First-principles data

We ran PBE0-D3(BJ)//ωB97X-D3(BJ) on the reactant complex of the gas-phase abstraction MoCl5 + SiCl3 → MoCl4 + SiCl4 (triplet) (remark: not checked against measurements) and found that its ΔH(298 K) relative to separated reactants is -15.3 kJ mol⁻¹.

We ran ωB97X-D3(BJ) on gaseous FeBr(CO)4 (name: bromotetracarbonyliron) and found that its Hirshfeld charge on Fe is -0.01 e, its Hirshfeld charge on Br is -0.23 e, its lowest Hirshfeld charge on any carbonyl ligand is 0.03 e, its most positive Hirshfeld fragment charge of any coordinated CO is 0.07 e, its Fe Hirshfeld spin population is 0.90 and its Br Hirshfeld spin population is 0.06.

We ran optB88-vdW//rev-vdW-DF2 on *CH2CCHCCH2 → *CH2CCHCCH + *H on RuAl(100) (Al-terminated) (remark: not checked against measurements) and found that its ΔE_rxn (species adsorbed separately) is 0.42 eV.

We ran ωB97M-V//r2SCAN+rVV10 on SiH2I2/hydroxylated anatase TiO2(001), terminal OH density 4.7 nm⁻² (coverage 0.78 per nm², intact) (remark: not checked against measurements; the real surface's reconstruction is left out; at best metastable, as a reacted form is lower in r2SCAN+rVV10) and found that its binding energy to the surface (negative if bound) is -0.62 eV.